Calculations on V2CoB3 (Cmcm) with r²SCAN yield an energy of formation of -0.61 eV/atom. Calculations on Au2Si (Fm-3m) with r²SCAN yield an energy of formation of 0.05 eV/atom. Calculations on MgSi4N6 (P21/m) with r²SCAN yield an energy of formation of -1.06 eV/atom. Calculations on Cd5Ga2Sb2S5 (Imm2) with r²SCAN+rVV10 yield an energy of formation of -0.58 eV/atom. With r²SCANh, we obtain for koechlinite (Bi2MoO6) an energy of formation of -1.70 eV/atom. With r²SCAN+rVV10, we obtain for Ga2Te5 (Cmc21) an energy of formation of -0.28 eV/atom. Calculations on HgCd3Ga4As4S4 (Pm) with r²SCAN+rVV10 yield an energy of formation of -0.54 eV/atom. With r²SCAN, we obtain for K9Na3HgBe5F24 (R3) an energy of formation of -3.12 eV/atom. With r²SCAN+U, we obtain for RhVO4 (Cc) (nonmagnetic calculation) an energy of formation of -1.77 eV/atom. With r²SCAN, we obtain for MgAu2O4 (P21/c) an energy of formation of -0.97 eV/atom. Calculations on LaCI (C2/m) with r²SCAN yield an energy of formation of -1.10 eV/atom. With r²SCAN, we obtain for BaSrB4C4 (I422) an energy of formation of -0.32 eV/atom. Calculations on TlLuTe2 (R-3m) with r²SCAN+rVV10 yield an energy of formation of -1.16 eV/atom. Calculations on V2WO8 (Pmmn) with r²SCAN+U yield an energy of formation of -2.23 eV/atom. Calculations on KNaPtO2 (Pmmn) with r²SCAN yield an energy of formation of -1.21 eV/atom. With r²SCAN+rVV10, we obtain for HgTaSeS (Pc) an energy of formation of -0.80 eV/atom. With r²SCAN+D4, we obtain for Zr3Te4 (P-3m1) an energy of formation of -0.99 eV/atom. With r²SCAN, we obtain for LiLuFeH6 (F-43m) an energy of formation of -0.53 eV/atom. Calculations on MgZr2N3 (Immm) with r²SCAN+rVV10 yield an energy of formation of -1.79 eV/atom. Calculations on Al2Zr5N7 (P3m1) with r²SCAN yield an energy of formation of -1.73 eV/atom. Calculations on LiAg4 (I4/mmm) with r²SCAN yield an energy of formation of -0.06 eV/atom. Calculations on Cs2AlTi2BO8 (I-42d) with r²SCAN yield an energy of formation of -2.93 eV/atom. Calculations on PbTiWO6 (P21/c) with r²SCAN yield an energy of formation of -2.46 eV/atom. Calculations on LiNb8O10 (I41/amd) with r²SCAN yield an energy of formation of -2.30 eV/atom.